At the r²SCAN level, the nickel zinc sulfide Ni5ZnS (space group P4/mmm) shows a Bader volume averaged over Ni sites of 11.0 Å3, a Bader volume averaged over Zn sites of 10.6 Å3 and a Bader volume averaged over S sites of 13.1 Å3.
According to r²SCAN, the Hf-Ir-Zn compound Hf5Ir6Zn (space group Immm) has a g(E_F) of 0.42 per eV per atom.
At the r²SCAN level, Sc3Ni4B4C3 (space group I4/mmm) shows a reflectance at 450 nm of 45 %, a reflectance at 550 nm of 51 %, a reflectance at 633 nm of 50 % and a reflectance at 650 nm of 51 %.
At the r2SCAN shifted to the HSE06 gap level, the lithium silver copper fluoride LiAgCuF6 (space group C2/c) shows a n(0) of 1.96, an ε_inf of 3.84, a real refractive index (589 nm) of 2.18, a Δn (long-wavelength limit) of 0.167, a Δn at 589 nm of 0.251 and an absorption threshold for vertical transitions at α = 1 μm⁻¹ of 2.75 eV.